First-principles data

alpha-quartz SiO2 (P3221), As on Si's site next to B on Si's site, charge 0, C1 symmetry, local vibrational mode: the highest of 3, in a phonon gap | PBEsol at r2SCAN's lattice (remark: its lab check passed, but had no case like this; the structure may be metastable in r2SCAN) | harmonic wavenumber 926 1/cm